We ran r2SCAN with HSE06's shift on germanium-silicon-selenium-sulfur glass (15 at.% Ge, 24 at.% Si, 51 at.% Se and 10 at.% S) (remark: a learned potential made the glass; this method failed a lab check: Tauc gap, between like materials) and found that its calculated Tauc gap is 1.98 eV.
We ran r2SCAN+rVV10 on Si17.7Al9.4Zn6La4.5O62.3 glass (remark: a learned potential made the glass) and found that its density is 3.425 g/cm³, its Young's modulus is 82.9 GPa, its mean coordination of the cations is 4.44, its mean bond length is 1.884 Å and its formation energy is -2.97 eV/atom.
We ran r2SCAN+rVV10 on amorphous Zn37Ga36In27 oxide (remark: a learned potential made the glass) and found that its density is 5.828 g/cm³, its Young's modulus is 102 GPa, its mean coordination of the cations is 4.72, its mean bond length is 2.007 Å and its formation energy is -1.79 eV/atom.
We ran r2SCAN with HSE06's shift on ITZO glass (Zn:Sn:In = 80:12:8) (remark: a learned potential made the glass) and found that its refractive index at 633 nm is 2.104.
When Ge21.5Zr7.1Ti3Bi2O66.3 glass is calculated with r2SCAN with HSE06's shift (remark: a learned potential made the glass), the calculated Tauc gap is 4.78 eV and the refractive index at 633 nm is 1.861.
We ran r2SCAN with HSE06's shift on indium-arsenic-selenium glass (12 at.% In, 28 at.% As and 60 at.% Se) (remark: a learned potential made the glass) and found that its refractive index at 1550 nm is 2.945.
When Sr-doped SiO2 glass (23 cation % Sr) is calculated with r2SCAN with HSE06's shift (remark: a learned potential made the glass), the calculated Tauc gap is 6.46 eV and the refractive index at 633 nm is 1.544.
We ran r2SCAN with HSE06's shift on Si23.6Y15.8O40N20.6 glass (remark: a learned potential made the glass) and found that its calculated Tauc gap is 4.83 eV and its refractive index at 633 nm is 1.894.